With LDA, we obtain for Ru2Rh3Co5 (P3m1) a D(E) averaged from about 0.4 eV below to about 0.4 eV above EF of 1.306 states/eV per atom, a spin polarisation of the electronic states near the Fermi level of -0.23 % and a largest atomic spin magnetic moment of 1.544 Bohr magnetons.
With PBEsol, we obtain for Co2AgCu (I4/mmm) a D(E) averaged from about 0.4 eV below to about 0.4 eV above EF of 1.135 states/eV per atom, a spin polarisation of the electronic states near the Fermi level of -73.23 % and a largest atomic spin magnetic moment of 1.731 Bohr magnetons.
With PBEsol, we obtain for Sc2FeZnC (C2/m) a D(E) averaged from about 0.4 eV below to about 0.4 eV above EF of 0.405 states/eV per atom.
With PBEsol, we obtain for a neutral germanium vacancy (VGe) in LaTiGe3 (P6_3/mmc) (30-atom supercell) a D(E) averaged from about 0.4 eV below to about 0.4 eV above EF of 0.429 states/eV per atom.